Calculated properties

Au2S3 [Fdd2], (010) surface, 10.6 Å film; PBE+D4; computed band gap: 0.3 eV